Computed values

Compound  System  Functional  Remark  Result
Zn at a Σ = 13 (431)[1̄11] symmetric tilt GB in face-centred cubic Cu  1 solute atom per 0.98 nm²  GGA-PBEsol  the same calculation in r2SCAN missed its lab check  segregation energy at the most stable site, relative to a substitutional site in bulk Cu (negative = favorable segregation) -0.20 eV
Mg-segregated Cu(001)/TiN(001) coincidence interface  substitutional at the Cu site under greatest compression, 0.83 nm² per solute, 13:9 supercell matching, rotation 33.7°, in-plane strain in TiN of 1.5% and 1.5%  r²SCAN  not checked against measurements; an idealized interface, with no sites tried inside the TiN  solute binding energy relative to a substitutional site in bulk Cu, negative if bound -0.17 eV